First-principles data

Q: What does r2SCAN+SOC give for fluorite-type PtSn2 [Fm-3m] (+1% biaxial strain in the (111) plane)?
A: The density of electronic states g(E) within roughly 0.2 eV on either side of the Fermi level is 0.323 states/eV per atom, the avg. Fermi velocity vF is 8.466 10⁵ m/s, the energy difference ΔE with respect to the unstrained lattice is 1.787 meV atom⁻¹ and the mean in-plane stress σ∥ (positive = tensile) is 1.284 GPa.